DFT results

Task: estimate the r²SCAN result for monoclinic LaP3Sr3 (space group Cc, #9).
Answer: average volume per atom 28.0 A^3/atom

Task: estimate the r²SCAN result for monoclinic AsIrP (space group P21/c, #14).
Answer: average volume per atom 16.4 A^3/atom

Task: estimate the GGA-PBE result for orthorhombic O3SmTm (space group Pnma, #62).
Answer: average volume per atom 14.3 A^3/atom

Q: What does r²SCAN+rVV10 give for orthorhombic Cl6InNa3 (space group Cmcm, #63)?
A: The average volume per atom is 25.9 A^3/atom.

Task: estimate the r²SCAN result for hexagonal BHfNi4 (space group P6/mmm, #191).
Answer: average volume per atom 11.3 A^3/atom

Q: What does r²SCAN+D4 give for rhombohedral Ag3BiS3 (space group R3m, #160)?
A: The average volume per atom is 21.4 A^3/atom.

Q: What does r²SCAN+U give for orthorhombic Fe2O9Sr6 (space group Cmmm, #65)?
A: The average volume per atom is 15.0 A^3/atom.

Task: estimate the r²SCAN result for orthorhombic InN2Pr (space group Pna21, #33).
Answer: average volume per atom 18.2 A^3/atom

Task: estimate the r²SCAN result for tetragonal MnNiZn (space group I4mm, #107).
Answer: average volume per atom 12.7 A^3/atom

Task: estimate the GGA-PBE result for hexagonal AlSc6Sn (space group P-6m2, #187).
Answer: average volume per atom 22.4 A^3/atom

Q: What does r²SCAN+D4 give for triclinic H4I3PSi (space group P1, #1)?
A: The average volume per atom is 23.6 A^3/atom.

Task: estimate the r²SCAN result for tetragonal Pd5Ti3 (space group P4/mmm, #123).
Answer: average volume per atom 15.3 A^3/atom